We ran r²SCAN+rVV10 shifted to the HSE06 gap on wurtzite CdTe [P63mc] and found that its theoretical energy difference ΔE (absorption onset minus band gap) is 0.06 eV, its energy at which direct absorption first reaches 10 per micrometre is 3.04 eV, its direct absorption coefficient at 589 nm is 4.4 per μm and its photovoltaic efficiency limit of a 0.5 μm film from direct optical transitions is 28.0 %.
We ran r²SCAN+rVV10 shifted to the HSE06 gap on BaAg2Cl8 [I422] and found that its theoretical energy difference ΔE (absorption onset minus band gap) is 0.28 eV, its energy at which direct absorption first reaches 10 per micrometre is 2.04 eV, its direct absorption coefficient at 589 nm is 12 per μm and its photovoltaic efficiency limit of a 0.5 μm film from direct optical transitions is 20.8 %.